DFT results

methylated amorphous SiO2 (a model of SiOCH), with 2.8 Si-CH3 and 1.4 OH per nm², full inhibitor layer of phenylphosphonic acid (bound by PhPO3H2 + OH* → PC6H6O3* + H2O), 1.45 nm² cell, 0.7 molecules per nm²; r2SCAN+rVV10 (remark: another form might fill its gaps; one patch of a glass that a learned potential made; the slab may have a lower form); change in the cell's dipole moment from the uninhibited surface (positive if its positive end points outward) 0.11 e Å